DFT results

compound; space group; case; method; remark; result
AgCaGa4(110) surface; C2/m; 15.3 Å film; r2SCAN+SOC; -; density of states within about 0.2 eV of the Fermi energy 0.350 states/eV per atom
PdNiSn4; P21/c; (010) surface, 3.5 Å film; HSE06 hybrid DFT; -; density of states within about 0.2 eV of the Fermi energy 0.567 states/eV per atom
Nb3CN2; Immm; (001) surface, 9.4 Å film; DFT (PBEsol); -; density of states within about 0.2 eV of the Fermi energy 0.481 states/eV per atom
GaPdY(001) surface; Pnma; 3.8 Å film; DFT (PBEsol); -; density of states within about 0.2 eV of the Fermi energy 0.792 states/eV per atom
IrCo4Pt; P-3m1; (10-10) surface, 4.5 Å film; r2SCAN meta-GGA; -; "density of states within about 0.2 eV of the Fermi energy 0.856 states/eV per atom; spin polarization P close to the Fermi level -51.54 %; largest atomic spin magnetic moment 2.168 Bohr magnetons"
Al2As3B3Sb2; Imm2; -; rev-vdW-DF2; -; density of states within about 0.2 eV of the Fermi energy 0.075 states/eV per atom
Zr2MoAu; P4/mmm; (110) surface, 4.8 Å film; optB88-vdW; doubtful; density of states within about 0.2 eV of the Fermi energy 0.820 states/eV per atom
BCCuY(100) surface; P4/nmm; 7.1 Å film; r2SCAN+rVV10; -; density of states within about 0.2 eV of the Fermi energy 0.391 states/eV per atom